Calculated properties

Crystal; Case; Theory; Result
initially clean Mo(110) surface with F at a coverage of 1.2 × 10¹⁴ cm⁻²; recoil ejection of Mo from the surface, 0 K, 0.84 nm² cell, one trajectory: Mo kicked outward along the normal with 8.21 eV, 10 Mo-Mo and 1 Mo-F bonds to the surface, 1.48 Å below the topmost atom; r²SCAN molecular dynamics; "site-projected magnetic moment of the Mo (atomic spheres) at 137.67 fs 4.44 μB; site-projected magnetic moment of the Mo (atomic spheres) at 176.9 fs 4.51 μB; site-projected magnetic moment of the Mo (atomic spheres) at 225.93 fs 4.54 μB"
bare β-Mo2N(001); recoil ejection of Mo from the surface, individual trajectory of molybdenum recoiling perpendicularly outward from 0.43 Å below the slab's highest atom, initial kinetic energy 7.835 eV, 2 Mo–N bonds to the surface, 0 K, 1.44 nm² cell; r²SCAN molecular dynamics; "site-projected magnetic moment of the Mo (atomic spheres) at 14.6 fs 1.80 μB; site-projected magnetic moment of the Mo (atomic spheres) at 27.37 fs 2.82 μB; site-projected magnetic moment of the Mo (atomic spheres) at 44.12 fs 3.51 μB; site-projected magnetic moment of the Mo (atomic spheres) at 63.76 fs 4.00 μB; site-projected magnetic moment of the Mo (atomic spheres) at 89.03 fs 4.31 μB; site-projected magnetic moment of the Mo (atomic spheres) at 122.71 fs 4.45 μB"